Calculated properties

| Crystal | Space group | Functional | Mean Ba on-site force constant [N/m] | Mean Pb on-site force constant [N/m] | Mean I on-site force constant [N/m] | Mean F on-site force constant [N/m] |
|---|---|---|---|---|---|---|
| tetragonal BaF5IPb2 | No. 129 | DFT-r2SCAN | 83 | 114 | 30 | 64 |